First-principles data

Al2SbAs in P-4m2, no. 115, substitutional Li on the Al site, an ordered alloy
functional: HSE06
shortest Li–As bond length, q = 0: 2.42 Å
Li displacement from the ideal lattice site, charge state 0: 0.50 Å
shortest Li–As bond length, q = -1: 2.45 Å
Li displacement from the ideal lattice site, charge state -1: 0.26 Å
shortest Li–As bond length, q = -2: 2.48 Å
Li displacement from the ideal lattice site, charge state -2: 0.13 Å

luzonite Ga3AlAs4 in P-43m, Li on Ga's site, an ordered alloy
functional: DD-RSH-CAM
shortest Li–As bond length, q = 0: 2.44 Å
Li displacement from the ideal lattice site, charge state 0: 0.05 Å
shortest Li–As bond length, q = -1: 2.39 Å
Li displacement from the ideal lattice site, charge state -1: 0.04 Å
shortest Li–As bond length, q = -2: 2.42 Å
Li displacement from the ideal lattice site, charge state -2: 0.01 Å